DFT results

* zinc blende CSi, nearest-neighbor O_C–C_Si pair, 3C polytype, charge +2, C3v symmetry, atom: the defect's C, with 3 C as neighbours: DFT-r2SCAN ωE (stiffest axis, all other atoms clamped) 836 cm^-1, Einstein wavenumber along the intermediate principal axis (all other atoms fixed) 835 cm^-1, Einstein wavenumber along the softest principal axis (all other atoms fixed) 703 cm^-1
* bixbyite O3Y2, nearest-neighbor N_O–N_O pair, charge +1, C2 symmetry, atom: the other of the defect's two N, with 1 N and 3 Y as neighbours: DFT-r2SCAN ωE (stiffest axis, all other atoms clamped) 782 cm^-1, Einstein wavenumber along the intermediate principal axis (all other atoms fixed) 413 cm^-1, Einstein wavenumber along the softest principal axis (all other atoms fixed) 275 cm^-1
* 2H-S2W in No. 194, nearest-neighbor H_i–Va_W pair, 2H polytype, at the measured lattice, charge -2, Cs symmetry, atom: the defect's H, with 1 S as neighbours: DFT-r2SCAN ωE (stiffest axis, all other atoms clamped) 2527 cm^-1, Einstein wavenumber along the intermediate principal axis (all other atoms fixed) 697 cm^-1, Einstein wavenumber along the softest principal axis (all other atoms fixed) 678 cm^-1
* c-BN, nearest-neighbor S_N–O_N pair, charge 0, Cs symmetry, atom: the defect's O, with 3 B as neighbours: HSE06 at r2SCAN's lattice ωE (stiffest axis, all other atoms clamped) 819 cm^-1
* HfO2 in No. 29, nearest-neighbor O_i–Ti_Hf pair, charge 0, at a 3-fold site of O, C1 symmetry, atom: the defect's O, with 1 O, 1 Ti and 2 Hf as neighbours: DFT-r2SCAN (remark: the structure may be metastable in r2SCAN) ωE (stiffest axis, all other atoms clamped) 724 cm^-1, Einstein wavenumber along the intermediate principal axis (all other atoms fixed) 451 cm^-1, Einstein wavenumber along the softest principal axis (all other atoms fixed) 332 cm^-1
* sapphire (Al2O3), nearest-neighbor Zn_Al–C_Al pair, charge +1, C1 symmetry, atom: the defect's C, with 3 O as neighbours: DFT-r2SCAN ωE (stiffest axis, all other atoms clamped) 1265 cm^-1, Einstein wavenumber along the intermediate principal axis (all other atoms fixed) 1208 cm^-1, Einstein wavenumber along the softest principal axis (all other atoms fixed) 724 cm^-1
* cubic In2O3, nearest-neighbor N_O–N_O pair, charge +2, C2 symmetry, atom: one of the defect's two N, with 1 N and 3 In as neighbours: DFT-r2SCAN ωE (stiffest axis, all other atoms clamped) 972 cm^-1, Einstein wavenumber along the intermediate principal axis (all other atoms fixed) 380 cm^-1, Einstein wavenumber along the softest principal axis (all other atoms fixed) 291 cm^-1
* rhombohedral AlLaO3, nearest-neighbor H_i–Si_Al pair, charge 0, C1 symmetry, atom: the defect's H, with 1 Al, 2 O and 2 La as neighbours: DFT-r2SCAN (remark: may depend on the cell's size and k-points) ωE (stiffest axis, all other atoms clamped) 1560 cm^-1, Einstein wavenumber along the intermediate principal axis (all other atoms fixed) 1340 cm^-1, Einstein wavenumber along the softest principal axis (all other atoms fixed) 1182 cm^-1
* wurtzite AlN in P63mc, Li on Al's site next to interstitial H, charge +1, Cs symmetry, atom: the defect's H, with 1 N and 1 Li as neighbours: DFT-r2SCAN (remark: the ground state's spin is unsure) ωE (stiffest axis, all other atoms clamped) 3371 cm^-1, Einstein wavenumber along the intermediate principal axis (all other atoms fixed) 744 cm^-1, Einstein wavenumber along the softest principal axis (all other atoms fixed) 733 cm^-1
* hexagonal La2O3 in No. 164, nearest-neighbor O_i–Zr_La pair, charge +1, at a 6-fold site of O, C1 symmetry, atom: the defect's O, with 1 O, 1 Zr and 3 La as neighbours: DFT-r2SCAN ωE (stiffest axis, all other atoms clamped) 687 cm^-1, Einstein wavenumber along the intermediate principal axis (all other atoms fixed) 390 cm^-1, Einstein wavenumber along the softest principal axis (all other atoms fixed) 295 cm^-1
* 2H-Se2W, nearest-neighbor Ta_W–P_Se pair, 2H polytype, at the measured lattice, charge 0, Cs symmetry, atom: the defect's P, with 2 W and 1 Ta as neighbours: DFT-r2SCAN ωE (stiffest axis, all other atoms clamped) 358 cm^-1, Einstein wavenumber along the intermediate principal axis (all other atoms fixed) 345 cm^-1, Einstein wavenumber along the softest principal axis (all other atoms fixed) 328 cm^-1
* rutile GeO2, nearest-neighbor H_i–Al_Ge pair, charge 0, C1 symmetry, atom: the defect's H, with 1 O as neighbours: DFT-r2SCAN ωE (stiffest axis, all other atoms clamped) 3293 cm^-1, Einstein wavenumber along the intermediate principal axis (all other atoms fixed) 1245 cm^-1, Einstein wavenumber along the softest principal axis (all other atoms fixed) 825 cm^-1